Computed values

1. monoclinic HfO2 (P21/c), Te on O's site, charge +1, spin 1/2, on the O site with 3 Hf at a mean 2.08 Å, about C1 symmetry, nucleus: Te with 2 O at 2.43 to 2.63 Å and 4 Hf at 2.58 to 2.93 Å, part of the defect and with the most spin: PBEsol on HSE06 geometries (remark: this charge is never the stable one) spin density integrated over the atom's Voronoi cell 0.417 electrons